Calculated properties

When the reaction 5 MoI4(g) + 3 SiHCl3(g) + 3 H2(g) → Mo5Si3(s) + 10 I2(g) + 9 HCl(g) is calculated with ωB97M(2) with measured sublimation enthalpies and rev-vdW-DF2's formation energy of the solid (remark: the same calculation in ωB97M-V missed its lab check), the enthalpy of reaction at 298 K is 7.29 eV. We ran CCSD(T) with measured sublimation enthalpies and rev-vdW-DF2's formation energy of the solid on the reaction Sc(Me-amd)Cp2(g) + SiH4(g) → ScSi(s) + 5/2 CpH(g) + 3/2 HCN(g) + 13/4 H2(g) + 1/4 N2(g) (Me-amd: N,N'-dimethylacetamidinate) and found that its enthalpy of reaction at 298 K is 5.15 eV. We ran ωB97M-V with measured sublimation enthalpies on the reaction Cu(P(CH3)3)Cp(g) + [Al(CH3)2Cl]2(g) → Cu(s) + AlCp(g) + Al(CH3)Cl2(g) + P(CH3)3(g) + 3 CH3(g) (remark: this method missed its lab check) and found that its enthalpy of reaction at 298 K is 7.14 eV. When the reaction Co(iPr-dad)2(g) + 2 SiH4(g) → CoSi2(s) + 2 iPr-dad(g) + 4 H2(g) (iPr-dad: 1,4-diisopropyl-1,4-diazabutadiene) is calculated with ωB97M(2) with measured sublimation enthalpies and rev-vdW-DF2's formation energy of the solid (remark: the same calculation in ωB97M-V missed its lab check), the enthalpy of reaction at 298 K is -1.13 eV. We ran CCSD(T) with measured sublimation enthalpies and rev-vdW-DF2's formation energy of the solid on the reaction 2 Ni(acac)2(g) + 7 Al(CH3)3(g) → Ni2Al3(s) + 4 Al(acac)(CH3)2(g) + 13/4 C2H4(g) + 13/2 CH4(g) (acac: acetylacetonate) and found that its enthalpy of reaction at 298 K is -12.80 eV. We ran ωB97M(2) with measured sublimation enthalpies and rev-vdW-DF2's formation energy of the solid on the reaction Cu(hfac)(vtms)(g) + 2 Al(C2H5)3(g) → CuAl2(s) + vtms(g) + 3/5 CHCCHCCF2(g) + 6 C2H4(g) + 2 CO(g) + 1/2 H2(g) + 24/5 HF(g) (hfac: hexafluoroacetylacetonate, vtms: vinyltrimethylsilane, SiC5H12) (remark: the same calculation in ωB97M-V missed its lab check) and found that its enthalpy of reaction at 298 K is 6.31 eV. When the reaction TiCpCl3(g) + 17 AlH(CH3)2(g) → TiAl(s) + 13 Al(CH3)3(g) + 3 AlCl(g) + 7/2 H2(g) is calculated with CCSD(T) with measured sublimation enthalpies and rev-vdW-DF2's formation energy of the solid, the enthalpy of reaction at 298 K is -4.76 eV. We ran ωB97M(2) with measured sublimation enthalpies on the reaction Ni(iPr-dad)2(g) + 2 H2(g) → Ni(s) + 4 C2H4(g) + 4 HCN(g) + 4 CH4(g) (iPr-dad: 1,4-diisopropyl-1,4-diazabutadiene) (remark: the same calculation in ωB97M-V missed its lab check) and found that its enthalpy of reaction at 298 K is 4.73 eV. When the reaction Ru(EtCp)(dmpd)(g) + 9 CH3OH(g) → Ru(s) + 9 CO(g) + 14 CH4(g) (dmpd: 2,4-dimethylpentadienyl) is calculated with ωB97M-V with measured sublimation enthalpies (remark: this method missed its lab check), the enthalpy of reaction at 298 K is -3.83 eV. We ran CCSD(T) with measured sublimation enthalpies on the reaction Rh(CH2CHCHCH2)Cp(g) + 1/2 CH3OH(g) → Rh(s) + CpH(g) + CH2CHCHCH2(g) + 1/2 HCHO(g) and found that its enthalpy of reaction at 298 K is 0.45 eV. We ran ωB97M-V with measured sublimation enthalpies on the reaction Co(iPr-dad)2(g) + 10 H2(g) → Co(s) + 4 HCN(g) + 12 CH4(g) (iPr-dad: 1,4-diisopropyl-1,4-diazabutadiene) (remark: this method missed its lab check) and found that its enthalpy of reaction at 298 K is -3.96 eV. We ran CCSD(T) with measured sublimation enthalpies and rev-vdW-DF2's formation energy of the solid on the reaction Al(CH3CH(CH2)CH3)3(g) + Ru(tmm)(CO)3(g) → RuAl(s) + 3 CH3C(CH2)CH3(g) + 4/3 CH3CCH(g) + 3 CO(g) + 11/6 H2(g) (tmm: trimethylenemethane) and found that its enthalpy of reaction at 298 K is 3.84 eV. When the reaction Sc(N(CH3)2)3(g) + 3/2 [AlI3]2(g) + 3 H2(g) → Al3Sc(s) + 3 HCN(g) + 3 CH4(g) + 9 HI(g) is calculated with CCSD(T) with measured sublimation enthalpies and rev-vdW-DF2's formation energy of the solid, the enthalpy of reaction at 298 K is 11.66 eV. When WCl6(g) + 3 CH3CH(CH3)OH(g) → W(s) + 3 CH3C(CH3)O(g) + 6 HCl(g) is calculated with ωB97M(2) with measured sublimation enthalpies (remark: the same calculation in ωB97M-V missed its lab check), the enthalpy of reaction at 298 K is 2.09 eV. When the reaction Cu(hfac)(vtms)(g) + 2 Al(CH3)3(g) + 2 H2(g) → CuAl(s) + Al(hfac)(CH3)2(g) + vtms(g) + 4 CH4(g) (hfac: hexafluoroacetylacetonate, vtms: vinyltrimethylsilane, SiC5H12) is calculated with ωB97M(2) with measured sublimation enthalpies and rev-vdW-DF2's formation energy of the solid (remark: the same calculation in ωB97M-V missed its lab check), the enthalpy of reaction at 298 K is -4.43 eV. We ran ωB97M(2) with measured sublimation enthalpies and rev-vdW-DF2's formation energy of the solid on the reaction MoF5(g) + 17/12 Si3H8(g) → MoSi2(s) + 1/4 SiF4(g) + 2 SiF2(g) + 17/3 H2(g) (remark: the same calculation in ωB97M-V missed its lab check) and found that its enthalpy of reaction at 298 K is -6.26 eV. We ran ωB97M-V with measured sublimation enthalpies on the reaction Ir(MeCp)(chd)(g) + 6 NH3(g) → Ir(s) + C6H6(g) + 6 HCN(g) + 21/2 H2(g) (chd: 1,3-cyclohexadiene) (remark: this method missed its lab check) and found that its enthalpy of reaction at 298 K is 10.44 eV. When the reaction Ni(dmap)2(g) + 2/3 Si3H8(g) → NiSi2(s) + Hdmap(g) + CH3N(CH3)CH2C(CH3)O(g) + 8/3 H2(g) (Hdmap: 1-dimethylamino-2-propanol, dmap: 1-dimethylamino-2-propoxide) is calculated with ωB97M(2) with measured sublimation enthalpies and rev-vdW-DF2's formation energy of the solid (remark: the same calculation in ωB97M-V missed its lab check), the enthalpy of reaction at 298 K is -0.77 eV. We ran ωB97M(2) with measured sublimation enthalpies on the reaction Pt(CH3)3Cp(g) + CH3CH2I(g) + 2 H2(g) → Pt(s) + CpH(g) + C2H4(g) + 3 CH4(g) + HI(g) (remark: the same calculation in ωB97M-V missed its lab check) and found that its enthalpy of reaction at 298 K is -2.25 eV. We ran ωB97M-V with measured sublimation enthalpies and rev-vdW-DF2's formation energy of the solid on 5 Ti(N(CH3)2)4(g) + 6 Si2Cl6(g) → Ti5Si3(s) + 9 SiCl4(g) + 20 CH3NCH2(g) + 10 H2(g) (remark: this method missed its lab check) and found that its enthalpy of reaction at 298 K is 19.24 eV. We ran CCSD(T) with measured sublimation enthalpies and rev-vdW-DF2's formation energy of the solid on the reaction 11/2 Al(N(CH3)2)3(g) + Ni(CH2CHCH2)Cp(g) → NiAl3(s) + 5/2 AlCp(g) + 12 CH3NCH2(g) + 9/2 HCN(g) + 16 H2(g) and found that its enthalpy of reaction at 298 K is 26.49 eV. When the net deposition reaction Ni(CH2CHCH2)2 (g) + 3 Al(CH3)3 (g) -> NiAl (s) + 2 Al(CH2CHCH2)(CH3)2 (g) + 5 CH3 (g) is calculated with CCSD(T) with measured sublimation enthalpies and rev-vdW-DF2's formation energy of the solid, the enthalpy of reaction at 298 K is 6.67 eV. When the reaction Ti(CH3)2Cp2(g) + 2 SiHCl3(g) + 6 H2(g) → TiSi2(s) + 6 C2H4(g) + 6 HCl(g) is calculated with ωB97M-V with measured sublimation enthalpies and rev-vdW-DF2's formation energy of the solid (remark: this method missed its lab check), the enthalpy of reaction at 298 K is 5.07 eV. We ran ωB97M(2) with measured sublimation enthalpies on the reaction MoOF4(g) + 3/16 chd(g) → Mo(s) + 1/8 CF4(g) + CF2O(g) + 3/2 HF(g) (chd: 1,3-cyclohexadiene) (remark: the same calculation in ωB97M-V missed its lab check) and found that its enthalpy of reaction at 298 K is 1.98 eV.